{"compound": "AuBaAs", "space_group": "P-6m2", "method": "PBEsol", "bulk modulus [GPa]": 60}
{"compound": "TaRuCN", "space_group": "No. 156", "method": "PBEsol", "bulk modulus [GPa]": 265}
{"compound": "Ca2TeSe", "space_group": "P4/mmm", "method": "LDA", "bulk modulus [GPa]": 49}
{"compound": "TiMoC", "space_group": "No. 156", "method": "PET-OMat-S (machine-learned potential)", "remark": "doubtful: the cell is unstable against strain in DFT", "bulk modulus [GPa]": 210}
{"compound": "ordered Hf₀.₅Zr₀.₅B", "space_group": "No. 123", "method": "PBEsol", "bulk modulus [GPa]": 175}
{"compound": "HfZrAlN₃", "space_group": "No. 107", "method": "PET-OMAD-S (machine-learned potential)", "bulk modulus [GPa]": 241}
{"compound": "HfZrNi4Si4", "space_group": "Cmmm", "method": "PBEsol", "bulk modulus [GPa]": 189}
{"compound": "face-centered cubic La", "method": "r2SCAN", "bulk modulus [GPa]": 22, "lab value": "bulk modulus 24.8 GPa (fcc)"}